Computed values

LiPdTe (P4/nmm) | r²SCAN+rVV10 | bulk modulus B0: 50 GPa
AsCsRb2 (Fm-3m) | r²SCAN+rVV10 | bulk modulus B0: 16 GPa
CoO3V (P-1) | r²SCAN+U | bulk modulus B0: 186 GPa
L12 Co3Ta, NM calculation | r²SCAN | bulk modulus B0: 272 GPa
orthorhombic plumbous chloride | r²SCAN | bulk modulus B0: 27 GPa; vs experimental value: bulk modulus 34 GPa
YCuSi (P-62m) | PBE | bulk modulus B0: 96 GPa
B4CaIr4Y (F222) | r²SCAN | bulk modulus B0: 199 GPa
MgN4SSm2 (P4/nmm) | r²SCAN+rVV10 | bulk modulus B0: 42 GPa
B8CaGd (Cmmm) | r²SCAN | bulk modulus B0: 166 GPa
PbPt2Y (P63/mmc) | r²SCAN | bulk modulus B0: 124 GPa
AsCe5F8Te2 (R3m) | r²SCAN+U | bulk modulus B0: 87 GPa
AsIrSi (Pmn21) | r²SCAN+rVV10 | bulk modulus B0: 187 GPa